DFT results

Compound & Space group & System & Method & Result \\
\hline
Ni$_{2}$BO$_{4}$ & Fd$\bar{3}$m & - & r²SCAN & largest atom-resolved magnetic moment 1.34 Bohr magnetons; magnetization 0.63 T; modulus of the electron spin polarization P(E$_{F}$) 100 %; FM stabilisation energy against the most favourable competing order 10 meV per magnetic atom \\
LiThZn$_{2}$Si$_{2}$ & P$\bar{3}$m1 & - & PBE, from the elastic constants & polycrystalline P-wave velocity V$_{P}$ 4.66 km s⁻¹; polycrystalline transverse sound velocity 2.65 km s⁻¹; θ$_{D}$ from the elastic constants C$_{ij}$ 328 K \\
Cs2FeO(PO4) & Ama2 & - & r2SCAN+U & magnetic moment per atom 0.00 Bohr magnetons per atom \\
NaAu$_{2}$ & Fd$\bar{3}$m & - & PBE & magnetic moment per atom 0.00 Bohr magnetons per atom \\
Cs$_{2}$PoI$_{6}$ & Fm$\bar{3}$m & - & r2SCAN+rVV10 & magnetic moment per atom 0.00 Bohr magnetons per atom \\
YFeNi4 & Cmmm & double counting: fixed, kelvin: 600 & PBEsol+DMFT at 600 K with a fixed double counting & magnetic-ion contribution to the states at the poorer edge of the DMFT gap (0 if there is no gap or a wide band sets it) 0.0 % \\
VWPt2 & No. 123 & - & r²SCAN & ΔE$_{f}$ -0.39 eV/atom \\
SrPtIn & Pnma & - & r²SCAN & magnetic moment per atom 0.00 Bohr magnetons per atom \\